[r2SCAN] 4H-SiC, Be-on-C substitution, most stable geometry for each charge state (remark: the same atoms are lower as another defect; the spin is unsure; not checked against measurements): P_min (q = 0), lowest principal value of the elastic dipole tensor P_ij (P > 0 for expansion) = 9.5 eV, median of the three elastic dipole tensor eigenvalues for the defect with charge 0 (positive when the crystal tends to expand) = 9.5 eV, largest eigenvalue of the defect force-dipole tensor at charge 0 (positive when the defect expands the lattice) = 20.7 eV
[PBEsol] monoclinic HfO2 (P2_1/c, No. 14), interstitial vanadium atom, most stable configuration on the diffusion path (remark: a rival form or path lies close; the supercell may bias an open shell's anisotropy; not checked against measurements): lowest diagonal component of the elastic dipole tensor in its principal axes, for charge state +2 and a Fermi level at the valence band edge (positive if it swells the crystal) = -5.7 eV, intermediate principal value of the force dipole tensor (elastic dipole, positive for dilation of the crystal) in the +2 charge state, E_F at the valence band top = 9.5 eV, largest principal value of the elastic dipole tensor in charge state +2 with the Fermi level at the VBM (positive for lattice expansion) = 17.3 eV
[RPBE] W (Im-3m), S on W's site (remark: the same calculation in PBEsol missed its lab check): lowest principal elastic dipole moment (positive sign: defect expands the lattice) = -2.1 eV, P_2, elastic dipole tensor eigenvalue with P_1 ≤ P_2 ≤ P_3 (positive for expansion) = -1.5 eV, maximum eigenvalue of the elastic dipole tensor P_ij (positive = expansive) = -1.5 eV
[HSE06] HfZrO4 (Pc), interstitial Ag, an ordered alloy, in the lowest form on its migration path (remark: a rival form or path lies close; the supercell may bias an open shell's anisotropy; not checked against measurements): lowest diagonal component of the elastic dipole tensor in its principal axes, for charge state +2 and a Fermi level at the valence band edge (positive if it swells the crystal) = 19.9 eV, intermediate principal value of the force dipole tensor (elastic dipole, positive for dilation of the crystal) in the +2 charge state, E_F at the valence band top = 22.5 eV, largest principal value of the elastic dipole tensor in charge state +2 with the Fermi level at the VBM (positive for lattice expansion) = 33.3 eV